Simulation summary

| crystal | system | functional | remark | C_Q (e²qQ/h) of ⁶⁷Zn [MHz] |
|---|---|---|---|---|
| amorphous InZnO_x (In/Zn = 2/1) | Zn atom (bonded to 4 O; 3.59 Å from the defect) at an O vacancy (charge 0; the missing O was bonded to 3 In and 1 Zn; nearest metals In at 1.2 Å, In at 2.2 Å, In at 2.4 Å, Zn at 2.6 Å and In at 3.6 Å) | HSE06 on r²SCAN geometries | such values missed their lab check; a learned potential made the glass; it may ionize in a larger cell | 22.5 |
| amorphous GaZnO_x (Ga/Zn = 1/1) | Zn atom (bonded to 3 O and 1 H; to 3 O without the defect; 1.71 Å from the defect) at interstitial H (charge -1; as H on metal; nearest metals Zn at 1.7 Å, Zn at 1.7 Å, Zn at 2.8 Å, Zn at 3.1 Å and Ga at 3.2 Å) | HSE06 on r²SCAN geometries | such values missed their lab check; a learned potential made the glass; usually not the lowest form at this charge | 32.7 |